Calculated properties

Within r²SCAN+rVV10, hexagonal LaHCl2 [P63/mmc, No. 194] is found to have a shear modulus of 17 GPa and a Young's modulus of 43 GPa.
Within r²SCAN+rVV10, hexagonal Pd2BiTe [P-6m2, No. 187] is found to have a shear modulus of 28 GPa and a Young's modulus of 77 GPa.